DFT results

* La (111) in contact with thortveitite-structured Sc$_{2}$Si$_{2}$O$_{7}$ (111): r2SCAN+rVV10 interface distance d$_{int}$ 1.61 angstrom
* Ni (001) in contact with B-type pentoxide-structured Nb$_{2}$O$_{5}$ (110): r2SCAN+rVV10 interface distance d$_{int}$ 1.53 angstrom